Computed values

## β-ZrF$_{4}$(100) surface, reaction Zr* + 4 F* + 2 CH4(g) → Zr vacancy + ZrF2(CH3)2(g) + 2 HF(g) at a top Zr atom (originally bonded to 6 F), 1.54 nm² supercell
rev-vdW-DF2//r2SCAN+rVV10 results
remark: r2SCAN+rVV10 missed its lab check on which materials etch
overall reaction energy per atom removed: 7.33 eV

## beta-Si$_{3}$N$_{4}$, Sb at the N position (Sb$_{N}$), N site with 3 Si ligands, mean bond length 1.74 Å, net spin moment 0 μB when the charge is +2 and 1 μB when it is +1, metastable geometry at charge +2
DD-r2SCAN results
remark: it has rearranged away from the named sites; one charge is never the lowest (negative U); such values missed their lab check
emission width at 0 K (electron capture at charge +2): 0.57 eV
emission width at 0 K (hole capture at charge +1): 0.59 eV

## Al$_{3}$Nb (space group I4/mmm), Ru at the Al position (Ru$_{Al}$), Wyckoff position 2b (Al), D0_22 phase
RPBE results
remark: not checked against measurements
formation energy relative to that of Ru's most stable site (extreme Al-rich limit, where a native defect costs no energy): 3.65 eV
formation energy relative to that of Ru's most stable site (extreme Nb-rich limit, where a native defect costs no energy): 0.60 eV
formation energy relative to that of Ru's most stable site (chemical potentials midway between their two extremes): 1.74 eV

## [Fe(HP$_{2}$O$_{7}$)(OH)(H$_{2}$O)$_{3}$]- (solvent: water), octahedral, sextet, ligand bound by 2 phosphoryl O, protonated at phosphoryl O; ligand, in any protonation state: pyrophosphate
B3LYP-D4/C-PCM with no outer waters results
O-H bond length of the most positive H: 0.971 Å
zero-point energy: 339.0 kJ/mol
coordination number of Fe: 6

## YRhSi (space group Pnma), structure optimized with r2SCAN, axes chosen so that c > a > b
HSE06 results
ballistic conductance per area (across the (001) plane): 0.237 ×10¹⁵ S/m²
ballistic conductance per area (across the (100) plane): 0.245 ×10¹⁵ S/m²
ballistic conductance per area (across the (010) plane): 0.368 ×10¹⁵ S/m²
ballistic conductance per area (across the (110) plane): 0.347 ×10¹⁵ S/m²
ballistic conductance per area (across the (101) plane): 0.257 ×10¹⁵ S/m²
ballistic conductance per area (across the (011) plane): 0.361 ×10¹⁵ S/m²

## wurtzite GaN with Sc on 33.3% of the cation sites, with the dopants confined to every second basal plane, stress-free, Ga32Sc16N48 cell, single domain
HSE06 results
remark: not checked against measurements
elastic constant C11: 294 GPa
elastic constant C12: 128 GPa
elastic constant C13: 118 GPa
elastic constant C33: 264 GPa
elastic constant C44: 72 GPa

## O interstitial in amorphous In-Ga-Zn-O (In:Ga:Zn = 5:1:3), at a site where it rests at charge 0 as a peroxide ion, with O bonded to Zn at 2.02 Å, Zn at 2.03 Å, In at 2.40 Å, and O bonded to In at 2.13 Å, In at 2.14 Å
DD-PBE0 results
remark: a learned potential made the glass; not checked against measurements, and a related check on crystals missed; a single hole may be bound too weakly; one site in one model; includes a lasting rearrangement of the glass
effective correlation energy U: -0.84 eV

## Al$_{2}$Lu (space group Fd-3m), random distribution of Al on the Lu sublattice, 5.9 defects per 100 lattice sites, i.e. 18% of the Lu sublattice
r2SCAN on PBEsol geometries results
rough share of the projected density of states at the Fermi level (on Lu): 75 %
rough share of the projected density of states at the Fermi level (on Al): 25 %

## unsupported (110) nanosheet comprising 6 cationic layers of t-HfO$_{2}$ (P42/nmc), 2 adsorbed NH$_{3}$ per face per 26 Å² surface unit cell, indices based on a 3.6 × 3.6 × 5.2 Å unit cell
r2SCAN+rVV10 results
remark: not checked against measurements; the film left that phase as it relaxed, and what it became depends on the search; the phase may yet survive in DFT; sensitive to the arrangement of H
magnitude of the difference between its faces' vacuum levels: 0.00 eV

## Al(CH$_{3}$)Cl$_{2}$/Rh(111) adsorption system
detailed balance with unit sticking on optB88-vdW//rev-vdW-DF2 results
remark: the same calculation in rev-vdW-DF2 missed its lab check on binding energies
log10 of the desorption rate constant in s⁻¹ (200 °C): -4.2
log10 of the desorption rate constant in s⁻¹ (300 °C): -0.5
log10 of the desorption rate constant in s⁻¹ (400 °C): 2.0

## an O vacancy holding two H in amorphous In-Ga-Zn oxide (In:Ga:Zn = 2:1:2), mean over sites
HISS results
remark: a learned potential made the glass; not checked against measurements
reaction energy per H of filling the vacancy from H2 gas (negative if favourable) (charge 0 when empty and 0 when filled, Fermi level at the conduction band minimum): 0.07 eV
reaction energy per H of filling the vacancy from H2 gas (negative if favourable) (charge +2 when empty and 0 when filled, Fermi level at the conduction band minimum): -0.19 eV

## Si, In–H defect pair (In$_{Si}$–H$_{i}$), charge 0, atom: Si with 3 Si at 2.33 Å and 1 In at 2.51 Å, 2.5 Å from the defect
HSE06 ΔSCF on r2SCAN geometries results
remark: such values missed their lab check; one k-point can split like atoms by about 0.3 eV; the frozen core may make Si's shifts 10 to 20% too large
core-level Si 2p binding-energy shift (relative to the perfect crystal): -0.47 eV

## a-InGaZnO (In:Ga:Zn = 1:1:4), O atom (neighbours Zn at 1.92 Å (which has 4 O), Zn at 1.96 Å (4 O), Zn at 1.97 Å (4 O), Zn at 2.03 Å (4 O)), quenched sample no. 4, free of defects, convolved with a 1 eV broadening function, energies calibrated on the observed peak of ZnO
LAK with a full core hole on r2SCAN geometries results
remark: such values missed their lab check; a learned potential made the glass
onset of the O K-edge absorption (where the cross-section reaches 0.25 Mb): 532.45 eV
centroid of the O K-edge absorption (over 528 to 548 eV): 538.70 eV
peak energy of the O K-edge absorption (1st of 2 peaks): 535.4 eV
peak energy of the O K-edge absorption (2nd of 2 peaks): 537.1 eV

## BF3 adsorbed on 4H-SiC(0001), with one OH on each top Si atom, coverage 1.02 per nm², intact
r2SCAN+rVV10 results
remark: an idealized termination
net Bader charge on the adsorbate: -0.05 e
vacuum level shift on adsorption: 0.85 eV

## amorphous Al$_{2}$O$_{3}$ with 7.2 OH groups/nm², surface Al atom (bonded to 5 O; 2.0 Å below the adsorbate-free surface's top heavy atom) beside reacted Ta(NMe2)5 (turned into C10H31N5Ta (with H from the slab, on O)), coverage 0.45 × 10¹⁴ cm⁻²
r2SCAN ΔSCF on r2SCAN+rVV10 geometries results
remark: its lab check passed, but had no case like this; one small patch, and a learned potential made the glass; the surface is metastable, as it has a lower form; other products may be lower
core-level Al 2p3/2 binding-energy shift (relative to the substrate's own line): 0.39 eV
initial-state part of the Al 2p3/2 shift (relative to the substrate's own line): 0.15 eV
final-state (screening) part of the Al 2p3/2 shift (relative to the substrate's own line): 0.24 eV

## hydroxylated anatase TiO2(001), with 4.7 terminal OH per nm², after replacing 3.1 OH per nm² by Cl, 1.28 nm² cell
r2SCAN+rVV10 results
remark: from a provisional projection
mean Cl-Ti ICOHP (added Cl bonded to 1 Ti): -4.41 eV
mean Cl-Ti bond order ICOBI (added Cl bonded to 1 Ti): 0.90